Task: estimate the HSE06 result for a N monovacancy paired with H at an interstitial site in hexagonal boron nitride (at the measured lattice, charge -1, spin 1/2, about Cs symmetry, nucleus: H with 1 B at 1.17 Å, part of the defect, 2.28 Å from the atom with the most spin).
Answer: isotropic ¹H hyperfine coupling a 1.31 MHz, axial ¹H hyperfine coupling b (A∥ = a + 2b) 3.93 MHz, net spin on the atom (in its Voronoi cell) 0.040 electrons and net p spin on the atom (in its PAW sphere) 0.002 electrons

Q: What does DD-PBE0 on HSE06 geometries give for H at an interstitial site in hexagonal gallium mononitride (charge 0, spin 1/2, about C3v symmetry, nucleus: H with 3 Ga at 2.05 Å and 3 N at 2.14 Å, part of the defect and with the most spin) (remark: this charge is never the stable one)?
A: The isotropic ¹H hyperfine coupling a is 1155 MHz, the axial ¹H hyperfine coupling b (A∥ = a + 2b) is 0.76 MHz and the net spin on the atom (in its Voronoi cell) is 0.557 electrons.

Q: What does DD-PBE0 on HSE06 geometries give for an Al monovacancy paired with H at an interstitial site in w-aluminium nitride (charge +1, spin 3/2, about Cs symmetry, nucleus: H with 1 N at 1.02 Å, part of the defect, 2.61 Å from the atom with the most spin) (remark: a state with opposed spins is lower; the ground state is unsure)?
A: The isotropic ¹H hyperfine coupling a is 0.17 MHz, the axial ¹H hyperfine coupling b (A∥ = a + 2b) is 1.96 MHz and the net spin on the atom (in its Voronoi cell) is 0.047 electrons.

Q: What does HSE06 give for N on O's site next to interstitial H in rutile GeO2 (space group P42/mnm) (charge +1, spin 1/2, about Cs symmetry, nucleus: H with 1 O at 0.99 Å, part of the defect, 2.85 Å from the atom with the most spin)?
A: The isotropic ¹H hyperfine coupling a is 0.93 MHz, the axial ¹H hyperfine coupling b (A∥ = a + 2b) is 2.96 MHz and the net spin on the atom (in its Voronoi cell) is 0.000 electrons.

Task: estimate the r²SCAN on HSE06 geometries result for As on Si's site next to interstitial H in α-quartz SiO2 (space group P3221) (charge +1, spin 1/2, about C1 symmetry, nucleus: H with 1 O at 0.99 Å, part of the defect, 2.73 Å from the atom with the most spin) (remark: this charge is never the stable one).
Answer: isotropic ¹H hyperfine coupling a 7.26 MHz, axial ¹H hyperfine coupling b (A∥ = a + 2b) 9.99 MHz and net spin on the atom (in its Voronoi cell) 0.015 electrons

Q: What does PBEsol on HSE06 geometries give for a vacancy of Zn next to interstitial H in InGaZnO4 (space group P2/m) (Ga and Zn ordered in rows, charge 0, spin 1/2, about C1 symmetry, nucleus: H with 1 O at 0.98 Å, part of the defect, 2.29 Å from the atom with the most spin) (remark: this charge is never the stable one)?
A: The isotropic ¹H hyperfine coupling a is -0.08 MHz, the axial ¹H hyperfine coupling b (A∥ = a + 2b) is 3.31 MHz and the net spin on the atom (in its Voronoi cell) is -0.002 electrons.

Q: What does PBEsol on HSE06 geometries give for H at an interstitial site paired with H at an interstitial site in orthorhombic hafnium(IV) oxide (HfO₂) (space group Pca2₁) (charge +1, spin 1/2, about C1 symmetry, nucleus: H with 1 O at 1.04 Å and 2 Hf at 2.30 to 2.50 Å, part of the defect and with the most spin) (remark: this charge is never the stable one; the electron may be partly the host's own)?
A: The isotropic ¹H hyperfine coupling a is 57.5 MHz, the axial ¹H hyperfine coupling b (A∥ = a + 2b) is 18.0 MHz and the net spin on the atom (in its Voronoi cell) is 0.247 electrons.

Task: estimate the PBEsol on HSE06 geometries result for H at an interstitial site paired with H at an interstitial site in monoclinic hafnium zirconate (HfZrO₄) (space group Pc) (polar orthorhombic phase, Hf and Zr in alternate (001) planes, charge -1, spin 1/2, about C1 symmetry, nucleus: H with 1 H at 0.82 Å, 1 Hf at 2.18 Å and 2 Zr at 2.22 to 2.48 Å, part of the defect, 2.63 Å from the atom with the most spin) (remark: this charge is never the stable one).
Answer: isotropic ¹H hyperfine coupling a 74.9 MHz, axial ¹H hyperfine coupling b (A∥ = a + 2b) 9.02 MHz and net spin on the atom (in its Voronoi cell) 0.122 electrons